First-principles data

crystal, space group, system, theory, remark, result
Pt₃InSn₅, "Imm2, No. 44", H at an interstitial site (Hᵢ), r2SCAN meta-GGA, -, binding energy of one added H atom -1.02 eV; volume that one added H atom takes up 6.7 Å³; change of the cell's net moment with one H atom added 0.00 μB
Y2PdGa, Imma, interstitial H, r2SCAN meta-GGA, -, binding energy of one added H atom 0.66 eV; volume that one added H atom takes up 0.2 Å³; change of the cell's net moment with one H atom added 0.00 μB
LiTi₁₃Al₂₆, "Pmmm, No. 47", H at an interstitial site (Hᵢ), r2SCAN meta-GGA, -, binding energy of one added H atom 0.96 eV; volume that one added H atom takes up 0.1 Å³; change of the cell's net moment with one H atom added -0.13 μB
magnetoplumbite-type SrAl₁₂O₁₉, -, H at an interstitial site (Hᵢ), r2SCAN meta-GGA, -, binding energy of one added H atom -3.40 eV; volume that one added H atom takes up 6.0 Å³; change of the cell's net moment with one H atom added 1 μB
Ba₆Mg₁₉Al₄, "Immm, No. 71", H at an interstitial site (Hᵢ), r2SCAN meta-GGA, -, binding energy of one added H atom 1.02 eV; volume that one added H atom takes up -8.8 Å³; change of the cell's net moment with one H atom added -0.94 μB
orthorhombic TaNi₃, -, H at an interstitial site (Hᵢ), r2SCAN meta-GGA, -, binding energy of one added H atom -0.10 eV; volume that one added H atom takes up 2.2 Å³; change of the cell's net moment with one H atom added 0.00 μB
Mg₆Nb₂₁C₂₆, "Fm-3m, No. 225", H at an interstitial site (Hᵢ), DFT-LDA, -, binding energy of one added H atom 1.65 eV; volume that one added H atom takes up -1.8 Å³; change of the cell's net moment with one H atom added 0.00 μB
Sc₄BiSb₃, "Pm-3m, No. 221", H at an interstitial site (Hᵢ), r2SCAN+rVV10, -, binding energy of one added H atom -1.07 eV; volume that one added H atom takes up 0.3 Å³; change of the cell's net moment with one H atom added 0.00 μB
RbPd₂, "Cmcm, No. 63", H at an interstitial site (Hᵢ), r2SCAN meta-GGA, -, binding energy of one added H atom 0.42 eV; volume that one added H atom takes up 6.5 Å³; change of the cell's net moment with one H atom added 0.00 μB
CrTi2N3, Immm, interstitial H, r2SCAN meta-GGA, -, binding energy of one added H atom -2.45 eV; volume that one added H atom takes up 4.5 Å³; change of the cell's net moment with one H atom added 0.40 μB
Ca₂Y₇Pd₆, "R3, No. 146", H at an interstitial site (Hᵢ), r2SCAN meta-GGA, -, binding energy of one added H atom 0.98 eV; volume that one added H atom takes up -0.1 Å³; change of the cell's net moment with one H atom added 0.00 μB
Li16Ca6Pd7, Fm-3m, interstitial H, r2SCAN meta-GGA, -, binding energy of one added H atom 0.55 eV; volume that one added H atom takes up -6.6 Å³; change of the cell's net moment with one H atom added 0.00 μB
BeGa2SiN4, Pc, interstitial H, r2SCAN meta-GGA, -, binding energy of one added H atom -3.24 eV; volume that one added H atom takes up 2.4 Å³; change of the cell's net moment with one H atom added 1 μB
ScNiGa₂, "Cmcm, No. 63", H at an interstitial site (Hᵢ), r2SCAN meta-GGA, in a cell of 16 atoms, binding energy of one added H atom -0.01 eV; volume that one added H atom takes up 2.3 Å³
LuSc₂P₃, "P-3m1, No. 164", H at an interstitial site (Hᵢ), r2SCAN meta-GGA, -, binding energy of one added H atom -0.73 eV; volume that one added H atom takes up 1.6 Å³; change of the cell's net moment with one H atom added 0.00 μB
Tc₅Si₃, "I4/mcm, No. 140", H at an interstitial site (Hᵢ), r2SCAN meta-GGA, -, binding energy of one added H atom -0.73 eV; volume that one added H atom takes up 3.5 Å³; change of the cell's net moment with one H atom added 0.00 μB
PrUP₂, "P4/mmm, No. 123", H at an interstitial site (Hᵢ), r2SCAN meta-GGA, 4f moments left out, binding energy of one added H atom -0.31 eV; volume that one added H atom takes up -1.3 Å³; change of the cell's net moment with one H atom added -0.57 μB
Ti₆V₇C₁₂, "R-3, No. 148", H at an interstitial site (Hᵢ), r2SCAN meta-GGA, -, binding energy of one added H atom 0.54 eV; volume that one added H atom takes up 0.4 Å³; change of the cell's net moment with one H atom added 0.00 μB
YCoNi₄, "Cmmm, No. 65", H at an interstitial site (Hᵢ), r2SCAN meta-GGA, -, binding energy of one added H atom 0.09 eV; volume that one added H atom takes up 3.3 Å³; change of the cell's net moment with one H atom added -0.19 μB; net moment lost on adding one H atom 0.19 μB
Lu₃Co, "Pnma, No. 62", H at an interstitial site (Hᵢ), r2SCAN meta-GGA, -, binding energy of one added H atom 0.92 eV; volume that one added H atom takes up 0.6 Å³; change of the cell's net moment with one H atom added 0.02 μB
Nb₂Co₃Rh₃, "Im-3m, No. 229", H at an interstitial site (Hᵢ), r2SCAN meta-GGA, -, binding energy of one added H atom 0.35 eV; volume that one added H atom takes up 0.5 Å³; change of the cell's net moment with one H atom added -1.22 μB; net moment lost on adding one H atom 1.22 μB
Ni₄GaSi₇, "Cm, No. 8", H at an interstitial site (Hᵢ), r2SCAN meta-GGA, -, binding energy of one added H atom -0.60 eV; volume that one added H atom takes up 5.0 Å³; change of the cell's net moment with one H atom added 0.00 μB
Lu₁₆Pt₇Ge₈, "Pm, No. 6", H at an interstitial site (Hᵢ), r2SCAN meta-GGA, -, binding energy of one added H atom 1.02 eV; volume that one added H atom takes up 0.3 Å³; change of the cell's net moment with one H atom added -0.85 μB
Na2YBiTe4, P2/m, interstitial H, r2SCAN+rVV10, -, binding energy of one added H atom -1.62 eV; volume that one added H atom takes up 1.0 Å³; change of the cell's net moment with one H atom added 0.97 μB